First-principles data

Task: estimate the r2SCAN+rVV10 result for Mn2GaAl2Ge [P4mm] (remark: doubtful: it includes the strain energy of another functional's geometry).
Answer: formation energy -0.20 eV/atom